DFT results

KZrSe2F in P21/m, I substituting for Se (5-fold site), 1 in 16 / r²SCAN / substitution energy E_sub 0.41 eV
La2Pt3PdSn2(11-20) in P3m1, 9.2 Å thick / GGA-PBEsol / surface formation energy 1.15 J/m²
Zr2TiPt2Ni in P2_1/m / GGA-PBEsol / V/N 17.0 Å^3/atom
LaCoC2 in Amm2, substitutional Ru impurity at the Co site (Ru_Co), on 1 of 8 sublattice sites / r²SCAN / substitution energy E_sub 0.37 eV
Ni3ZnAl2 in P4/mmm / MACE-MPA-0 (machine-learned potential) / heat of formation -0.53 eV atom⁻¹
Sc4RuZn in P4/mmm / SevenNet-0 (machine-learned potential) (remark: doubtful: it relaxed to a cell whose proportions differ from the given one's by over 8%; without LO-TO splitting) / maximum zone-center phonon frequency (no LO-TO splitting) 201 cm⁻¹
Y2ScGaN4(010) in C2/m, 4.9 Å thick / r²SCAN / surface formation energy 2.65 J/m²
GeSi3C(11-20) in R-3m, 5.4 Å thick / HSE06 (remark: doubtful: it includes the strain energy of another functional's geometry) / surface formation energy 1.09 J/m²
Cu4P3Se4 in P-1, substitutional S impurity at the P site (S_P) (site 2 of 3), on 1 of 12 sublattice sites / GGA-PBEsol (remark: doubtful: the moment doesn't fit the electron count, so bands are partly filled on this k-mesh) / net spin magnetic moment per cell 0.835 μB / maximum site-projected spin moment 0.260 μB
LiRhS2 in P-3m1 / LDA / hole effective mass (harmonic mean over directions) 1.163 m_e
Ti2Nb2CN3 in P4/mmm, (110) surface, 4.3 Å film / r2SCAN+D3(BJ) / E_vac − E_F 2.97 eV
Nb3Co in Pm-3n, substitutional Rh impurity at the Co site (Rh_Co), on 1 of 8 sublattice sites / mBEEF (remark: doubtful: it includes the strain energy of another functional's geometry) / substitution energy E_sub -1.22 eV
Ba2AuN in R-3m / GGA-PBEsol / second-order elastic constant C33 81.93 GPa / second-order elastic constant C44 25.72 GPa / VRH Poisson's ratio 0.312 / longitudinal sound velocity v_l (polycrystalline) 2.983 km s⁻¹ / transverse acoustic velocity v_T in polycrystalline form 1.560 km s⁻¹ / Debye temperature from elastic constants 173.4 K
Ba3Lu2O6 in I4/mmm / HISS+SOC / CBM effective mass 1.09 m_e
Ta2Cr2O11 in R-3m, sheet, N = 2 layers / LDA+U / E_vac − E_VBM 8.50 eV
ScMnGe(10-10) in P-62m, 11.3 Å thick / r²SCAN (remark: doubtful) / surface formation energy 1.69 J/m²
VMn5Ga4(110) in P4/mmm, 6.0 Å thick / r²SCAN (remark: doubtful) / net magnetization 1.42 Bohr magnetons per atom
PtTe5(100) in P2/m, 10.2 Å thick / r²SCAN / surface formation energy 0.25 J/m²
TaNb2C2 in R-3m, (11-20) surface, 4.7 Å film / r²SCAN / mean distance to the closest neighbouring atom 2.071 Å / film thickness (nucleus to nucleus) 3.064 Å / shortest interatomic distance 2.009 Å
Y3Cu2Zn4(110) in C2/m, 7.9 Å thick / GGA-PBEsol / mean density of states in a window of roughly ±0.2 eV centred on E_F 0.878 states/eV per atom
Hf2FeCo3Ni3 in P1 / GGA-PBEsol / mean density of states in a window of roughly ±0.4 eV centred on E_F 1.213 states/eV per atom / spin polarization near the Fermi level -34.04 % / maximum site-projected spin moment 1.878 μB / enthalpy of mixing ΔH_mix from the C2/m end members Hf2FeCo6 and Hf2FeNi6 14.52 meV per atom
CoGa2 in Cmcm / PET-OMat-S (machine-learned potential) / lowest optical phonon frequency at Γ (imaginary shown as negative) 69.21 cm⁻¹
Fe4Pd5 in I4/mmm / r²SCAN / V/N 13.9 Å^3/atom
CaLa2Zn3 in P4/mmm / PET-OMat-S (machine-learned potential) / modulus of rigidity (Hill average) 21.77 GPa / Hill-averaged Young's modulus 55.12 GPa / second-order elastic constant C11 56.99 GPa / second-order elastic constant C12 30.88 GPa / second-order elastic constant C13 28.86 GPa / second-order elastic constant C33 62.01 GPa